Simulation summary

1. NbMoCN (P-6m2), superlattice period 4 + 4: DFT-PBEsol density of states within about 0.4 eV of the Fermi level 0.510 states/eV per atom
2. MnCoPtAl (F-43m): mBEEF density of states within about 0.4 eV of the Fermi level 0.264 states/eV per atom, spin polarisation near the Fermi level 51.71 %, largest spin moment on one atom 3.607 μB
3. ZrSnS2TeSe (Cc), superlattice period 1 + 1: rSCAN density of states within about 0.4 eV of the Fermi level 0.197 states/eV per atom
4. NiGe2 (nickel digermanide) (Pnnm): r2SCAN+rVV10 density of states within about 0.4 eV of the Fermi level 0.361 states/eV per atom
5. Ta3Ru (Cmcm): optB86b-vdW density of states within about 0.4 eV of the Fermi level 0.589 states/eV per atom
6. ordered Hf0.5Ti0.5Br3 (P-31m): EV93 density of states within about 0.4 eV of the Fermi level 0.460 states/eV per atom
7. TiS2 (P63/mmc): r2SCAN+rVV10 density of states within about 0.4 eV of the Fermi level 0.396 states/eV per atom
8. Ir2PtNi (I-4m2): HSE12s+SOC density of states within about 0.4 eV of the Fermi level 0.547 states/eV per atom